First-principles data

formula  theory  remark  energy relative to the P63mc (form 1) phase [meV per atom]
15R-zinc sulfide  PBEsol  doubtful: it includes the strain energy of another functional's geometry  -0.49